DFT results

Crystal  System  Theory  Remark  Result
W(NtBu)2(NMe2)2 adsorbed on bare Pd(111)  undissociated, 0.61 molecules/nm²  r2SCAN+rVV10  this method missed its lab check  adsorption energy E_ads (negative = exothermic) -3.40 eV
HCOO on chd-precovered Ru(10-15) (1.2 chd/nm²)  1.69 nm² cell, chd: 1,3-cyclohexadiene  r2SCAN+rVV10//rev-vdW-DF2  the same calculation in rev-vdW-DF2 missed its lab check on clean surfaces; the clean surface's cell may differ in width  change in adsorption energy relative to the clean surface (positive = weaker binding) 0.21 eV